With binary-encounter-Bethe (BEB) theory on Hartree-Fock orbitals with an ωB97M-V threshold, we obtain for gaseous SnCl3(acac) (name: (acetylacetonato)trichlorotin) (remark: not checked against measurements) a peak total electron-impact ionization cross section of 24.9 Å² and an electron energy at the peak of the ionization cross section of 78 eV.